Relaxed structures from a DFT study of these cases:
- an O vacancy with added 2 H near the interface of amorphous HfO2 on amorphous SiO2 (model 2)
- an O vacancy near the interface of amorphous HfO2 on amorphous SiO2 (model 2)

They can include metastable forms and reference structures, such as a clean host or a free molecule. Learned potentials proposed many of the starting structures, and made any amorphous part.

A periodic cell (H2Hf40O149Si35, charge +3, net moment 1 μB), relaxed in r2SCAN:
226
Lattice="11 0 0 0 11 0 0 0 24.807" pbc="T T T"
O 3.135 1.676 0.003
Hf 7.704 1.785 0.258
O 2.404 9.899 0.433
O 7.236 8.104 0.466
O 4.94 9.435 0.453
Hf 1.41 0.75 0.643
O 0.735 7.641 0.717
O 8.706 3.348 1.032
Hf 6.682 4.545 1.076
O 5.353 6.191 1.168
Hf 8.671 9.304 1.197
O 4.584 3.844 1.429
Hf 10.525 4.205 1.441
Hf 4.533 1.866 1.597
O 0.286 2.227 1.638
Hf 3.398 5.546 1.593
O 8.245 0.219 1.666
Hf 5.404 8.078 1.814
O 3.373 7.762 1.946
O 6.548 2.211 2.013
O 1.561 4.502 2.14
Hf 1.557 8.708 2.114
O 0.66 10.679 2.228
O 9.891 8.557 2.479
O 2.749 1.275 2.58
O 7.391 5.241 2.725
O 5.109 0.311 2.894
O 6.79 9.257 2.882
O 10.263 5.512 2.968
Hf 7.08 0.408 3.29
Hf 0.671 1.393 3.504
O 3.27 5.674 3.641
O 1.156 7.297 3.64
O 5.403 7.224 3.928
Hf 1.258 5.189 3.977
Hf 10.091 7.327 3.973
O 2.301 9.65 4.135
Hf 3.61 0.204 4.263
O 0.034 3.212 4.399
Hf 7.22 5.556 4.595
O 7.571 1.825 4.681
O 10.202 0.785 4.787
O 8.247 7.342 4.847
O 7.859 10.199 4.928
O 1.993 1.306 5.04
O 4.463 1.915 5.05
Hf 6.446 8.661 4.993
O 5.54 4.451 5.086
Hf 4.256 6.039 5.346
O 10.686 8.9 5.262
O 4.915 10.009 5.303
O 8.211 4.134 5.459
O 10.941 5.987 5.465
O 2.428 4.542 5.613
Hf 9.482 2.618 5.663
Hf 6.178 2.637 5.908
Hf 1.636 8.932 5.873
Hf 9.454 10.382 6.103
Hf 2.896 2.743 6.174
O 6.253 6.731 6.161
O 3.022 7.46 6.214
O 2.76 10.333 6.896
O 6.039 0.909 7.068
O 8.9 1.099 7.129
O 6.342 9.008 7.081
O 4.5 3.117 7.288
O 10.117 3.781 7.327
Hf 0.072 5.622 7.325
O 8.908 8.946 7.547
O 0.266 10.099 7.481
Hf 4.822 10.265 7.515
O 4.395 5.703 7.64
O 1.751 2.147 7.72
O 7.182 3.286 7.735
Hf 7.47 7.419 7.715
O 0.979 7.532 7.768
O 9.408 6.47 8.076
O 1.832 5.017 8.195
Hf 2.974 6.86 8.291
Hf 1.643 0.131 8.621
Hf 5.465 4.21 8.644
Hf 7.31 1.26 8.689
Hf 10.463 8.554 8.749
O 7.054 5.58 8.775
O 3.946 8.605 8.799
Hf 8.763 4.302 8.924
O 3.541 0.545 9.026
Hf 1.352 3.365 9.286
O 5.906 10.763 9.273
O 7.102 8.102 9.511
O 10.753 4.613 9.638
O 5.815 2.425 9.668
O 8.823 2.439 9.681
O 0.529 1.523 9.806
O 1.688 9.545 10.027
O 10.251 10.008 10.197
O 8.05 0.097 10.299
O 3.121 3.386 10.307
O 5.162 5.21 10.411
O 2.881 6.681 10.424
O 10.697 7.421 10.474
Hf 4.546 1.204 10.649
Hf 9.81 0.949 10.829
O 8.611 5.394 10.776
Hf 3.457 8.676 10.824
Hf 6.535 9.588 10.826
Hf 6.794 6.476 10.899
O 5.291 7.909 11.261
O 4.549 10.275 11.318
H 2.545 2.389 11.549
Hf 3.53 4.992 11.508
Hf 10.494 5.48 11.454
Hf 0.235 8.991 11.747
O 7.901 8.041 11.811
O 6.021 1.212 12.038
O 2.761 1.525 11.959
O 9.964 3.436 11.981
O 0.383 0.307 12.253
O 2.146 8.93 12.637
O 8.65 1.34 12.685
O 4.682 4.045 12.831
O 6.491 5.895 12.769
O 0.322 7.014 12.81
O 7.243 10.11 12.864
Si 7.121 0.744 13.056
Si 1.581 1.035 13.059
Si 8.908 2.953 13.091
O 7.414 3.511 13.064
O 9.786 9.326 13.051
Si 8.281 8.813 13.166
Si 6.138 4.484 13.432
O 2.744 6.004 13.402
O 0.39 4.811 13.711
O 1.127 2.343 13.867
Si 1.161 6.225 13.942
O 2.415 0.09 14.043
H 3.42 6.118 14.091
Si 2.34 9.494 14.186
O 9.645 3.038 14.532
O 7.898 8.085 14.525
O 6.857 1.065 14.586
Si 0.211 3.437 14.615
O 3.68 8.812 14.723
O 6.067 4.518 15.04
O 1.086 9.209 15.173
O 1.255 6.715 15.46
O 8.341 5.738 15.677
O 5.881 9.872 15.688
Si 6.039 0.463 15.848
O 4.558 1.118 15.946
Si 8.457 7.359 15.867
O 9.975 7.832 16.012
Si 4.621 8.918 16.041
O 0.704 3.849 16.067
Si 7.153 4.747 16.226
Si 0.547 8.036 16.173
O 5.132 7.426 16.331
O 7.692 3.341 16.787
O 2.61 2.456 17.027
O 6.873 0.866 17.164
O 7.582 7.78 17.159
Si 4.061 1.849 17.323
O 3.786 9.484 17.289
Si 1.343 3.338 17.472
O 6.41 5.462 17.465
Si 6.17 7.042 17.533
O 5.254 2.871 17.729
O 0.877 8.256 17.722
Si 6.815 2.383 17.762
O 0.14 2.571 18.246
O 1.889 4.513 18.45
O 3.946 0.794 18.534
Si 3.584 10.244 18.716
O 5.55 7.468 18.916
Si 0.799 9.109 19.131
O 2.058 10.094 19.145
O 7.399 2.363 19.235
O 10.513 10.089 19.219
O 9.572 4.336 19.539
Si 10.558 3.038 19.698
O 4.52 9.649 19.872
Si 2.033 4.429 20.083
O 8.123 10.935 20.149
Si 5.191 8.25 20.27
Si 8.115 1.522 20.403
O 9.699 1.901 20.43
O 0.804 8.161 20.435
Si 9.443 10.034 20.435
O 3.484 3.876 20.518
O 7.824 6.239 20.496
O 9.021 8.494 20.469
O 0.858 3.42 20.593
O 1.828 5.866 20.739
Si 9.045 5.213 20.803
O 6.526 8.534 21.104
O 4.243 7.31 21.162
Si 7.887 7.689 21.238
O 10.275 6.109 21.285
Si 0.699 6.835 21.356
O 5.928 4.159 21.597
O 7.332 1.935 21.753
Si 4.35 3.966 21.878
O 10.06 10.422 21.878
O 8.535 4.242 21.998
Si 7.174 3.446 22.34
O 4.208 2.487 22.594
O 3.896 5.279 22.736
Si 4.297 6.874 22.72
O 8.23 7.56 22.823
O 0.941 7.097 22.925
O 3.88 10.752 23.192
O 5.785 6.942 23.331
Si 10.015 10.863 23.418
O 3.486 8.073 23.5
Si 4.239 1.271 23.634
O 0.412 0.565 23.824
O 8.832 0.915 23.762
O 6.879 3.311 23.94
Si 7.244 7.046 23.992
Si 3.681 9.493 24.26
Si 0.973 6.472 24.425
O 9.73 9.618 24.436
O 5.541 1.228 24.652
O 10.888 5.274 24.679
O 7.71 5.682 24.657
O 2.43 5.848 24.755

A periodic cell (H2Hf40O149Si35, charge +3, net moment 1 μB), relaxed in r2SCAN:
226
Lattice="11 0 0 0 11 0 0 0 24.807" pbc="T T T"
O 3.144 1.675 0.002
Hf 7.711 1.782 0.252
O 2.404 9.898 0.429
O 7.244 8.116 0.472
O 4.94 9.438 0.457
Hf 1.418 0.756 0.648
O 0.741 7.635 0.717
O 8.717 3.341 1.024
Hf 6.686 4.539 1.085
O 5.362 6.19 1.178
Hf 8.698 9.316 1.161
O 4.584 3.844 1.43
Hf 10.529 4.21 1.427
Hf 4.54 1.867 1.594
O 0.291 2.232 1.639
Hf 3.401 5.548 1.586
O 8.241 0.212 1.665
Hf 5.405 8.081 1.818
O 3.373 7.765 1.946
O 6.556 2.217 2.001
O 1.562 4.509 2.134
Hf 1.559 8.711 2.11
O 0.653 10.68 2.222
O 9.882 8.558 2.466
O 2.75 1.273 2.577
O 7.394 5.212 2.743
O 5.113 0.334 2.912
O 6.759 9.263 2.905
O 10.266 5.519 2.951
Hf 7.083 0.407 3.298
Hf 0.66 1.395 3.506
O 3.264 5.682 3.632
O 1.149 7.31 3.652
O 5.402 7.21 3.934
Hf 1.253 5.196 3.97
Hf 10.079 7.329 3.963
O 2.293 9.661 4.122
Hf 3.605 0.215 4.269
O 0.023 3.214 4.401
Hf 7.214 5.551 4.607
O 7.554 1.831 4.691
O 10.191 0.787 4.794
O 8.235 7.34 4.837
O 7.847 10.2 4.936
O 1.984 1.318 5.036
Hf 6.436 8.658 4.997
O 4.453 1.916 5.074
O 5.529 4.445 5.092
O 10.668 8.909 5.249
Hf 4.249 6.03 5.337
O 4.9 10.003 5.31
O 8.201 4.134 5.491
O 10.918 5.978 5.453
O 2.433 4.55 5.603
Hf 9.478 2.619 5.676
Hf 1.617 8.936 5.848
Hf 6.169 2.641 5.933
Hf 9.441 10.383 6.112
Hf 2.885 2.752 6.181
O 6.245 6.726 6.173
O 3.006 7.462 6.193
O 2.741 10.338 6.879
O 6.023 0.909 7.084
O 8.878 1.099 7.135
O 6.337 9.011 7.091
O 4.478 3.12 7.312
O 10.122 3.76 7.349
Hf 0.03 5.625 7.317
O 0.243 10.118 7.473
Hf 4.805 10.261 7.512
O 8.907 8.928 7.551
O 1.737 2.149 7.719
O 4.377 5.706 7.66
Hf 7.452 7.413 7.728
O 0.939 7.538 7.743
O 7.152 3.299 7.763
O 9.347 6.422 8.066
O 1.795 5.028 8.178
Hf 2.94 6.876 8.243
Hf 1.621 0.147 8.601
Hf 7.297 1.26 8.701
Hf 5.425 4.21 8.686
O 6.998 5.586 8.823
O 3.922 8.613 8.775
Hf 10.46 8.581 8.768
O 3.521 0.522 9.033
Hf 8.731 4.318 8.95
Hf 1.281 3.381 9.274
O 5.888 10.753 9.288
O 7.116 8.088 9.532
O 10.707 4.639 9.65
O 5.791 2.411 9.684
O 8.802 2.438 9.682
O 0.505 1.519 9.791
O 1.648 9.527 9.995
O 10.228 10.018 10.213
O 8.024 0.1 10.32
O 2.99 3.423 10.365
O 2.824 6.707 10.37
O 5.119 5.142 10.499
O 10.653 7.424 10.471
Hf 4.552 1.159 10.647
Hf 9.799 0.964 10.837
O 8.569 5.37 10.823
Hf 3.432 8.703 10.801
Hf 6.537 9.563 10.831
Hf 6.74 6.45 10.907
O 5.249 7.883 11.209
O 4.561 10.252 11.344
H 2.577 2.374 11.455
Hf 3.362 5.125 11.495
Hf 10.473 5.499 11.491
Hf 0.217 8.982 11.766
O 2.785 1.526 11.936
O 7.847 8.008 11.852
O 9.996 3.361 11.956
O 5.988 1.234 12.086
O 0.372 0.349 12.261
O 2.149 8.963 12.617
O 8.628 1.322 12.689
O 6.363 5.877 12.788
O 0.314 7.048 12.793
O 4.745 3.847 12.935
O 7.208 10.099 12.88
Si 1.589 1.072 13.04
O 9.75 9.345 13.037
Si 7.105 0.732 13.071
Si 8.957 2.914 13.096
O 7.498 3.565 13.085
O 2.676 5.834 13.224
Si 8.257 8.805 13.183
Si 6.221 4.481 13.502
H 4.313 3.299 13.606
O 0.269 4.866 13.697
O 1.211 2.431 13.817
Si 1.244 6.204 13.856
O 2.406 0.123 14.034
Si 2.354 9.519 14.174
O 9.698 2.966 14.533
O 7.903 8.077 14.548
O 6.874 1.086 14.601
Si 0.236 3.475 14.584
O 3.71 8.876 14.706
O 6.101 4.453 15.094
O 1.098 9.223 15.153
O 1.317 6.724 15.379
O 8.347 5.725 15.686
O 5.904 9.894 15.696
Si 6.055 0.48 15.862
O 4.579 1.159 15.937
Si 8.492 7.348 15.876
O 0.745 3.884 16.032
O 10.015 7.793 15.982
Si 4.643 8.927 16.026
Si 0.594 8.004 16.121
Si 7.181 4.742 16.283
O 5.182 7.45 16.326
O 7.725 3.347 16.857
O 2.623 2.477 17.021
O 6.878 0.877 17.186
O 7.634 7.774 17.178
Si 4.067 1.864 17.33
O 3.813 9.485 17.284
Si 1.356 3.374 17.448
O 6.423 5.481 17.493
Si 6.201 7.068 17.537
O 5.26 2.883 17.746
O 0.906 8.233 17.681
Si 6.817 2.385 17.8
O 0.139 2.613 18.209
O 1.906 4.535 18.44
O 3.947 0.794 18.523
Si 3.592 10.241 18.707
O 5.583 7.504 18.918
Si 0.811 9.084 19.089
O 2.062 10.082 19.118
O 10.519 10.059 19.191
O 7.372 2.354 19.281
O 9.562 4.346 19.533
Si 10.56 3.055 19.671
O 4.519 9.661 19.88
Si 2.045 4.434 20.072
O 8.148 10.93 20.155
Si 5.208 8.269 20.276
Si 8.134 1.515 20.419
O 9.714 1.905 20.4
O 0.817 8.142 20.401
Si 9.472 10.03 20.428
O 3.493 3.869 20.51
O 7.828 6.25 20.511
O 9.042 8.494 20.499
O 0.862 3.427 20.567
Si 9.049 5.22 20.806
O 1.848 5.859 20.752
O 6.539 8.554 21.12
O 4.268 7.312 21.16
O 10.289 6.103 21.282
Si 0.711 6.835 21.346
Si 7.895 7.699 21.256
O 5.94 4.138 21.587
O 7.372 1.925 21.783
Si 4.361 3.959 21.869
O 10.103 10.443 21.86
O 8.544 4.247 22.002
Si 7.187 3.444 22.344
O 4.213 2.482 22.588
O 3.914 5.275 22.727
Si 4.312 6.871 22.717
O 8.239 7.561 22.84
O 0.947 7.111 22.917
O 3.885 10.749 23.191
O 5.796 6.933 23.341
Si 10.046 10.868 23.405
O 3.5 8.071 23.496
Si 4.245 1.269 23.631
O 0.431 0.587 23.819
O 8.846 0.893 23.772
O 6.884 3.317 23.943
Si 7.252 7.044 24.007
Si 3.685 9.491 24.259
Si 0.981 6.475 24.413
O 9.779 9.608 24.413
O 5.549 1.227 24.648
O 10.898 5.274 24.663
O 7.724 5.688 24.682
O 2.44 5.852 24.744

A periodic cell (H2Hf40O149Si35, charge +3, net moment 1 μB), relaxed in r2SCAN:
226
Lattice="11 0 0 0 11 0 0 0 24.807" pbc="T T T"
O 3.138 1.668 0.009
Hf 7.708 1.765 0.263
O 4.945 9.421 0.441
O 2.408 9.888 0.434
O 7.248 8.103 0.466
Hf 1.414 0.744 0.652
O 0.746 7.623 0.723
O 8.718 3.327 1.02
Hf 6.687 4.534 1.066
O 5.364 6.18 1.165
Hf 8.693 9.3 1.182
O 4.59 3.834 1.42
Hf 10.531 4.193 1.427
Hf 4.538 1.857 1.599
O 0.29 2.214 1.65
Hf 3.402 5.535 1.574
O 8.25 0.203 1.679
Hf 5.412 8.07 1.804
O 3.38 7.751 1.945
O 6.553 2.193 2.014
O 1.564 4.492 2.131
Hf 1.566 8.698 2.111
O 0.658 10.664 2.229
O 9.897 8.541 2.471
O 2.752 1.264 2.586
O 7.413 5.191 2.725
O 5.109 0.293 2.885
O 6.785 9.236 2.884
O 10.273 5.5 2.956
Hf 7.077 0.388 3.302
Hf 0.668 1.371 3.518
O 3.268 5.66 3.621
O 1.163 7.29 3.658
O 5.423 7.177 3.923
Hf 1.258 5.179 3.968
Hf 10.096 7.314 3.965
O 2.303 9.649 4.125
Hf 3.628 0.197 4.268
O 0.016 3.184 4.409
Hf 7.231 5.512 4.592
O 7.572 1.788 4.699
O 10.217 0.75 4.83
O 8.25 7.304 4.821
O 7.875 10.162 4.923
O 1.999 1.297 5.043
O 4.482 1.903 5.048
O 5.528 4.419 5.033
Hf 6.474 8.613 4.978
Hf 4.273 5.999 5.315
O 10.68 8.892 5.256
O 4.946 9.982 5.279
O 8.149 4.067 5.519
O 10.915 5.946 5.456
O 2.436 4.545 5.608
Hf 9.476 2.573 5.686
Hf 6.201 2.659 5.945
Hf 1.623 8.94 5.851
Hf 9.437 10.348 6.132
Hf 2.917 2.74 6.15
O 6.274 6.665 6.169
O 3.028 7.458 6.173
O 2.788 10.334 6.877
O 6.381 8.954 7.047
O 6.021 0.911 7.068
O 8.867 1.062 7.151
O 4.511 3.108 7.277
O 10.095 3.729 7.35
Hf 0.016 5.578 7.319
O 0.279 10.129 7.467
Hf 4.875 10.243 7.473
O 4.369 5.667 7.618
O 8.966 8.852 7.579
O 1.815 2.158 7.729
Hf 7.462 7.355 7.746
O 0.942 7.519 7.704
O 7.122 3.28 7.811
O 9.303 6.291 8.075
O 1.772 5.034 8.213
Hf 2.958 6.864 8.158
Hf 1.693 0.174 8.572
Hf 7.277 1.241 8.727
Hf 5.306 4.145 8.773
O 3.921 8.546 8.779
Hf 10.55 8.628 8.789
Hf 8.699 4.291 8.941
O 6.936 5.533 8.903
O 3.58 0.488 9.1
O 6.024 10.597 9.145
Hf 1.4 3.354 9.33
O 7.104 8.059 9.532
O 0.511 1.511 9.746
O 5.798 2.373 9.743
O 8.803 2.424 9.696
O 10.736 4.559 9.724
O 1.622 9.513 9.943
O 3.334 3.459 10.012
O 10.194 10 10.258
O 8.005 0.131 10.394
O 2.641 6.693 10.421
O 10.826 7.388 10.441
O 5 5.325 10.509
H 1.663 6.787 10.506
Hf 4.386 1.333 10.78
Hf 3.459 8.819 10.787
Hf 6.554 9.601 10.792
Hf 9.821 0.986 10.853
O 8.558 5.401 10.86
Hf 6.7 6.488 10.917
O 5.21 7.945 11.213
O 4.575 10.354 11.282
Hf 10.41 5.419 11.511
Hf 3.392 4.884 11.564
O 7.83 8.04 11.847
Hf 0.204 9.012 11.803
O 2.757 1.784 11.922
O 9.981 3.335 11.99
O 0.413 0.396 12.231
O 5.891 1.314 12.182
O 2.155 8.986 12.589
O 8.589 1.331 12.703
O 6.311 5.886 12.797
O 0.266 7.045 12.789
O 4.771 3.811 12.937
O 7.159 10.127 12.883
Si 1.655 1.185 12.965
O 9.72 9.381 13.046
Si 7.055 0.76 13.083
Si 8.942 2.897 13.141
O 7.51 3.605 13.101
O 2.598 5.787 13.152
Si 8.221 8.845 13.182
H 4.449 3.053 13.45
Si 6.232 4.5 13.53
O 0.217 4.867 13.719
Si 1.202 6.202 13.843
O 1.171 2.422 13.895
O 2.443 0.172 13.955
Si 2.364 9.584 14.143
O 7.88 8.093 14.538
O 6.889 1.106 14.628
O 9.667 2.971 14.578
Si 0.209 3.477 14.626
O 3.707 8.922 14.696
O 6.097 4.464 15.115
O 1.098 9.267 15.109
O 1.324 6.761 15.347
O 8.341 5.746 15.687
O 5.901 9.922 15.709
Si 6.057 0.506 15.882
O 4.583 1.192 15.947
Si 8.489 7.372 15.862
O 10.016 7.822 15.941
Si 4.633 8.959 16.021
O 0.708 3.93 16.068
Si 0.595 8.047 16.083
Si 7.182 4.765 16.302
O 5.177 7.48 16.316
O 7.721 3.373 16.885
O 2.625 2.526 17.014
O 6.873 0.898 17.211
O 7.637 7.802 17.166
Si 4.06 1.895 17.335
O 3.804 9.51 17.282
Si 1.349 3.398 17.463
O 6.419 5.516 17.498
Si 6.199 7.104 17.527
O 0.9 8.273 17.646
Si 6.813 2.406 17.825
O 5.256 2.904 17.772
O 0.152 2.609 18.228
O 3.914 0.821 18.522
O 1.892 4.554 18.464
Si 3.586 10.261 18.709
O 5.585 7.543 18.907
Si 0.807 9.086 19.078
O 2.064 10.075 19.136
O 10.52 10.067 19.194
O 7.375 2.368 19.303
O 9.562 4.339 19.54
Si 10.564 3.05 19.686
O 4.531 9.694 19.877
Si 2.041 4.436 20.093
O 8.147 10.931 20.155
Si 5.21 8.296 20.27
Si 8.136 1.513 20.43
O 9.717 1.9 20.414
O 0.806 8.124 20.375
Si 9.469 10.026 20.427
O 3.491 3.867 20.516
O 7.821 6.245 20.511
O 9.037 8.489 20.477
O 0.86 3.428 20.588
Si 9.043 5.215 20.809
O 1.851 5.857 20.786
O 4.268 7.332 21.148
O 6.542 8.563 21.119
Si 7.893 7.698 21.246
O 10.283 6.099 21.283
Si 0.702 6.835 21.349
O 5.942 4.128 21.593
O 7.374 1.915 21.796
Si 4.362 3.958 21.873
O 10.091 10.421 21.869
O 8.541 4.242 22.007
Si 7.188 3.435 22.352
O 4.207 2.485 22.6
O 3.922 5.284 22.719
Si 4.314 6.88 22.702
O 8.243 7.564 22.829
O 0.927 7.121 22.921
O 3.878 10.748 23.191
O 5.797 6.949 23.328
Si 10.037 10.847 23.415
O 3.49 8.068 23.487
Si 4.239 1.266 23.636
O 0.425 0.565 23.827
O 8.84 0.876 23.781
O 6.882 3.304 23.951
Si 7.254 7.045 23.992
Si 3.683 9.485 24.253
Si 0.975 6.468 24.411
O 9.769 9.592 24.429
O 5.543 1.219 24.652
O 10.894 5.266 24.666
O 7.718 5.68 24.657
O 2.434 5.84 24.735

A periodic cell (H2Hf40O149Si35, charge +3, net moment 1 μB), relaxed in r2SCAN:
226
Lattice="11 0 0 0 11 0 0 0 24.807" pbc="T T T"
O 3.141 1.671 0.005
Hf 7.715 1.774 0.265
O 4.945 9.42 0.438
O 2.411 9.894 0.434
O 7.251 8.102 0.469
Hf 1.416 0.751 0.648
O 0.747 7.634 0.728
O 8.722 3.337 1.025
Hf 6.687 4.54 1.065
O 5.363 6.188 1.171
Hf 8.685 9.306 1.198
O 4.588 3.844 1.421
Hf 10.531 4.206 1.441
Hf 4.539 1.867 1.596
O 0.294 2.227 1.646
Hf 3.403 5.545 1.588
O 8.254 0.217 1.683
Hf 5.414 8.078 1.807
O 6.554 2.209 2.013
O 3.381 7.761 1.952
O 1.563 4.505 2.144
Hf 1.568 8.71 2.116
O 0.666 10.679 2.232
O 9.906 8.56 2.48
O 2.754 1.282 2.586
O 7.419 5.213 2.714
O 5.112 0.309 2.884
O 6.792 9.252 2.88
O 10.274 5.52 2.969
Hf 7.079 0.408 3.302
Hf 0.675 1.391 3.514
O 3.268 5.671 3.636
O 1.168 7.309 3.67
O 5.424 7.196 3.928
Hf 1.259 5.194 3.981
Hf 10.101 7.333 3.976
O 2.309 9.665 4.13
Hf 3.631 0.218 4.266
O 0.019 3.205 4.409
Hf 7.23 5.536 4.58
O 7.575 1.812 4.698
O 10.212 0.775 4.813
O 8.249 7.328 4.816
O 7.869 10.185 4.926
O 1.998 1.31 5.048
O 5.532 4.437 5.027
Hf 6.469 8.634 4.983
O 4.478 1.921 5.052
Hf 4.275 6.015 5.33
O 10.685 8.91 5.272
O 4.941 10.005 5.281
O 8.158 4.098 5.504
O 10.922 5.971 5.472
O 2.426 4.554 5.623
Hf 9.472 2.6 5.679
Hf 6.197 2.68 5.941
Hf 1.636 8.95 5.852
Hf 9.44 10.383 6.118
Hf 2.912 2.751 6.166
O 6.28 6.679 6.167
O 3.034 7.475 6.188
O 2.778 10.337 6.9
O 6.358 8.961 7.049
O 6.025 0.927 7.06
O 8.88 1.09 7.148
O 4.514 3.131 7.276
Hf 0.034 5.597 7.333
O 10.082 3.765 7.351
O 0.272 10.141 7.493
Hf 4.866 10.264 7.484
O 4.379 5.686 7.6
O 8.934 8.893 7.555
O 1.811 2.172 7.746
Hf 7.456 7.371 7.745
O 0.96 7.535 7.73
O 7.137 3.291 7.795
O 9.345 6.368 8.107
O 1.787 5.048 8.234
Hf 2.982 6.879 8.191
Hf 1.714 0.181 8.606
Hf 7.264 1.26 8.718
Hf 10.516 8.633 8.734
Hf 5.319 4.172 8.771
O 3.934 8.569 8.81
Hf 8.712 4.29 8.942
O 6.972 5.539 8.892
O 3.602 0.538 9.081
O 6.025 10.62 9.14
Hf 1.421 3.37 9.35
O 7.078 8.072 9.522
O 5.812 2.405 9.734
O 8.795 2.439 9.724
O 10.744 4.583 9.728
O 0.498 1.526 9.759
O 3.342 3.456 10.04
O 1.65 9.558 10.002
O 10.2 9.986 10.231
O 8.014 0.116 10.36
O 4.988 5.398 10.441
O 2.66 6.731 10.418
O 10.809 7.414 10.436
H 1.691 6.806 10.517
Hf 9.801 0.943 10.813
Hf 4.402 1.366 10.799
Hf 3.467 8.806 10.83
Hf 6.539 9.609 10.784
O 8.578 5.37 10.871
Hf 6.701 6.487 10.929
O 5.24 7.965 11.271
O 4.567 10.363 11.251
Hf 10.433 5.657 11.406
Hf 3.508 4.813 11.649
O 7.893 8.017 11.814
Hf 0.231 9.089 11.812
O 2.703 1.651 11.857
O 10.034 3.158 12.007
O 5.96 1.234 12.111
O 0.373 0.358 12.233
H 10.934 3.016 12.382
O 2.159 9.07 12.63
O 8.601 1.25 12.74
O 4.788 3.784 12.736
O 6.381 5.844 12.778
O 0.313 7.118 12.791
Si 1.631 1.156 12.946
O 7.15 10.064 12.89
O 7.519 3.559 12.999
O 9.724 9.39 13.044
Si 7.046 0.689 13.092
Si 8.879 2.803 13.206
O 2.6 5.794 13.155
Si 8.241 8.807 13.169
Si 6.148 4.399 13.408
O 1.049 2.504 13.691
O 0.166 4.914 13.72
Si 1.215 6.222 13.835
O 2.326 0.233 14.068
Si 2.33 9.628 14.2
O 7.902 8.053 14.52
O 6.871 1.072 14.624
O 9.661 2.986 14.59
Si 0.199 3.529 14.629
O 3.7 8.997 14.708
O 6.096 4.364 15.01
O 1.072 9.253 15.152
O 1.322 6.749 15.353
O 8.319 5.698 15.646
O 5.932 9.884 15.738
Si 8.475 7.315 15.85
Si 6.067 0.473 15.9
O 4.581 1.115 15.991
O 10.002 7.761 15.97
Si 4.628 8.965 16.032
O 0.766 3.894 16.052
Si 0.578 8.016 16.107
Si 7.133 4.715 16.209
O 5.124 7.467 16.298
O 7.707 3.353 16.841
O 2.631 2.472 17.037
O 7.599 7.736 17.142
O 6.903 0.881 17.211
O 3.799 9.51 17.293
Si 4.072 1.852 17.36
O 6.342 5.46 17.396
Si 1.375 3.369 17.474
Si 6.153 7.047 17.487
O 0.889 8.245 17.668
Si 6.827 2.395 17.81
O 5.264 2.87 17.776
O 0.151 2.606 18.218
O 1.913 4.535 18.461
O 3.928 0.802 18.572
Si 3.584 10.243 18.727
O 5.561 7.465 18.889
Si 0.803 9.076 19.09
O 2.057 10.067 19.141
O 10.518 10.061 19.2
O 7.406 2.374 19.284
O 9.583 4.333 19.544
Si 10.574 3.039 19.685
O 4.523 9.638 19.876
Si 2.053 4.428 20.093
Si 5.202 8.236 20.249
O 8.146 10.928 20.153
Si 8.143 1.512 20.421
O 9.727 1.89 20.414
O 0.805 8.121 20.392
Si 9.464 10.019 20.43
O 3.505 3.871 20.521
O 7.833 6.225 20.505
O 9.036 8.48 20.472
O 0.878 3.408 20.58
Si 9.056 5.202 20.812
O 1.845 5.847 20.781
O 4.265 7.289 21.148
O 6.537 8.524 21.086
Si 7.895 7.681 21.235
O 10.286 6.093 21.299
Si 0.705 6.828 21.357
O 5.949 4.136 21.598
O 7.371 1.915 21.782
Si 4.37 3.958 21.881
O 10.081 10.411 21.875
O 8.553 4.229 22.007
Si 7.193 3.431 22.349
O 4.219 2.481 22.598
O 3.924 5.272 22.741
Si 4.311 6.871 22.71
O 8.237 7.564 22.822
O 0.936 7.115 22.928
O 3.881 10.749 23.19
O 5.792 6.956 23.335
Si 10.03 10.846 23.418
O 3.487 8.07 23.48
Si 4.246 1.264 23.636
O 0.421 0.558 23.828
O 8.84 0.887 23.777
O 6.888 3.302 23.948
Si 7.253 7.049 23.991
Si 3.683 9.485 24.251
Si 0.978 6.475 24.422
O 9.752 9.599 24.439
O 7.714 5.68 24.649
O 5.547 1.22 24.655
O 10.895 5.275 24.679
O 2.436 5.848 24.749
